Compound, Space group, Functional, Theoretical direct band gap [eV]
Cu3MoO6, P-1, DFT-HSE06, 2.02